compound  case  method  remark  initial-state ΔBE(O 1s) vs. the O mean in the defect-free film [eV]  O 1s binding energy shift without final-state effects, relative to the same atom in the absence of the defect [eV]
a-InGaZnO$_4$ (cooling rate 270 K/ps)  O atom (bonded to 1 In and 2 Ga; 3.79 Å from the defect) at interstitial H (charge +1; as a hydroxyl; nearest metals Zn at 2.3 Å, In at 2.5 Å, Zn at 2.8 Å, In at 2.9 Å and Zn at 3.1 Å)  r²SCAN  not checked against measurements; a learned potential made the glass; without the cell's charged background, about 0.2 eV higher per unit of positive charge; with the core hole its sign may differ  0.24  0.00